- Cu₄BiAs₃S₄ (Pm): RPBE+D3 (remark: doubtful: the average over energy may be far from the value at the Fermi level itself, and can even change the other way) mean density of states in a window of roughly ±0.4 eV centred on EF 0.121 states/eV per atom
- FeAl2O4 (Fd-3m), +2.25% biaxial strain in the (001) plane, other dimensions held: PBEsol (remark: doubtful: the average over energy may be far from the value at the Fermi level itself, and can even change the other way) mean density of states in a window of roughly ±0.4 eV centred on EF 0.398 states/eV per atom
- Hf₂GeNbO₈ (Amm2): PBEsol mean density of states in a window of roughly ±0.4 eV centred on EF 0.116 states/eV per atom
- NiIn₄ (Ccce), +2% biaxial (001) strain at constant perpendicular cell length: PBEsol (remark: doubtful: the cell's symmetry or starting geometry may have kept it from a lower structure) mean density of states in a window of roughly ±0.4 eV centred on EF 0.460 states/eV per atom, E(ε) − E(0) 8.756 meV atom⁻¹, mean biaxial stress (tension positive) 2.040 GPa
- MnFeNi₂ (Imm2): LDA mean density of states in a window of roughly ±0.4 eV centred on EF 1.490 states/eV per atom, largest on-site spin moment 1.735 μ_B
- Ta₂SbAsO₁₀ (Pm), under 10 GPa pressure: optB86b-vdW mean density of states in a window of roughly ±0.4 eV centred on EF 0.052 states/eV per atom
- FeNiB₂ (Pmc2₁): PBEsol mean density of states in a window of roughly ±0.4 eV centred on EF 0.403 states/eV per atom, energy difference ΔE with respect to the Pmn21 ordered configuration 0.390 meV atom⁻¹
- CsMoF3 (Pm-3m): PBE (remark: doubtful) mean density of states in a window of roughly ±0.4 eV centred on EF 0.900 states/eV per atom
- Ru₂NiAl₃ (Pmmm), uniaxial strain ∥ [100]: +2.25%: PBEsol mean density of states in a window of roughly ±0.4 eV centred on EF 0.376 states/eV per atom
- CrTeO6 (Pmn21), on the lattice of MoTeO6: rev-vdW-DF2 (remark: doubtful) mean density of states in a window of roughly ±0.4 eV centred on EF 0.342 states/eV per atom
- Ir₂Ni₆GeSi₇ (Pm), +0.5% biaxial strain parallel to (001): PBEsol mean density of states in a window of roughly ±0.4 eV centred on EF 0.269 states/eV per atom, E(ε) − E(0) 0.567 meV atom⁻¹, mean biaxial stress (tension positive) 1.442 GPa
- TiV₂NbO₈ (Immm): optB88-vdW mean density of states in a window of roughly ±0.4 eV centred on EF 0.469 states/eV per atom, spin polarization around the Fermi energy 90.95 %, largest on-site spin moment 1.307 μ_B
- Ga₃Al₃N₅Sb (P3m1): r2SCAN+D3(BJ) mean density of states in a window of roughly ±0.4 eV centred on EF 0.097 states/eV per atom
- Ga₂B₄N₃P₃ (P3m1), in the Al₂B₄N₃P₃ lattice: rev-vdW-DF2 (remark: doubtful: a control may not isolate what it is meant to, or may not be quite as described) mean density of states in a window of roughly ±0.4 eV centred on EF 0.206 states/eV per atom
- Ag₂AuSn (P3m1), under 8 GPa pressure: r2SCAN mean density of states in a window of roughly ±0.4 eV centred on EF 0.288 states/eV per atom
- Nb₃CN₂ (Pmmn), -1% biaxial strain parallel to (001): LDA mean density of states in a window of roughly ±0.4 eV centred on EF 0.458 states/eV per atom
- Ru₂Si (Pnma): r2SCAN mean density of states in a window of roughly ±0.4 eV centred on EF 0.736 states/eV per atom
- HfZr₂TaO₈ (C222): LDA (remark: doubtful) mean density of states in a window of roughly ±0.4 eV centred on EF 0.296 states/eV per atom
- Mo₃AlC₂ MAX phase: LDA mean density of states in a window of roughly ±0.4 eV centred on EF 0.719 states/eV per atom
- Ta5N6 (P63/mcm), +0.8% uniaxial strain along [11-20]: PBE (remark: doubtful) mean density of states in a window of roughly ±0.4 eV centred on EF 0.281 states/eV per atom
- Hf₂WMo₃N₆ (P3m1), under 6 GPa pressure: PBEsol mean density of states in a window of roughly ±0.4 eV centred on EF 0.343 states/eV per atom
- ZrTiN₂ (C2/m): LDA mean density of states in a window of roughly ±0.4 eV centred on EF 0.395 states/eV per atom
- W₃TaSe₅Te₃ (Pm): PBE+D3(BJ) (remark: doubtful) mean density of states in a window of roughly ±0.4 eV centred on EF 0.302 states/eV per atom
- TiV3O8 (C2/m), +1.5% shear strain between [100] and [010]: PBEsol mean density of states in a window of roughly ±0.4 eV centred on EF 0.504 states/eV per atom, spin polarization around the Fermi energy 78.83 %, largest on-site spin moment 0.769 μ_B, E(ε) − E(0) 0.878 meV atom⁻¹, shear stress σs 1.877 GPa
- antiperovskite Mn₃ZnC, ISPIN = 1: PW91 mean density of states in a window of roughly ±0.4 eV centred on EF 1.633 states/eV per atom
- Mn₃PtTe₄ (C2/m), ISPIN = 1: WC mean density of states in a window of roughly ±0.4 eV centred on EF 1.142 states/eV per atom
- TiSn3Te8 (R-3m): WC mean density of states in a window of roughly ±0.4 eV centred on EF 0.718 states/eV per atom
- Zr2Ni2ZnGe (Amm2), +2% uniaxial strain along [010]: PBEsol mean density of states in a window of roughly ±0.4 eV centred on EF 1.029 states/eV per atom, largest on-site spin moment 0.001 μ_B
- Ta₃NbO₈ (P2/m): PW91 mean density of states in a window of roughly ±0.4 eV centred on EF 0.424 states/eV per atom
- W₃Mo₅N₈ (Cm): PBEsol mean density of states in a window of roughly ±0.4 eV centred on EF 0.391 states/eV per atom
- W₂Ru₂GeSi₇ (Pm): PBEsol mean density of states in a window of roughly ±0.4 eV centred on EF 0.239 states/eV per atom
- pyrite-type palladium disulfide (Pa3̄): PW91 mean density of states in a window of roughly ±0.4 eV centred on EF 0.572 states/eV per atom